First-principles data

HSE06 on r2SCAN geometries gives an O atom (bonded to 2 In, 1 Ga and 1 Zn; 3.43 Å from the defect) at an O vacancy holding one H (charge -1; as H on metal; the missing O was bonded to 1 In, 1 Ga and 1 Zn; nearest metals Ga at 1.4 Å, In at 1.7 Å, Zn at 2.2 Å, Zn at 3.3 Å and In at 3.5 Å) in a-InGaZnO₄ (remark: such values missed their lab check; a learned potential made the glass; metals trap two of the electrons, and in HSE06 such forms are almost never as stable as charge +1) a ¹⁷O quadrupole coupling constant (C_Q) of 3.78 MHz.